DFT results

## cubic TlAlO$_2$ [Fd$\bar{3}$m]
r2SCAN results
electron effective mass m*: 0.69 mₑ

## ScAg2Sn [Pmmn]
r2SCAN results
density of states at the Fermi level with spin-orbit coupling: 0.39 per eV per atom